## SnZnCdSe$_4$ in #82, (001) in-plane biaxial strain of +2%
PBEsol+D3(BJ) results
strain energy: 2.744 meV per atom
mean in-plane normal stress in the tension-positive convention: 0.853 GPa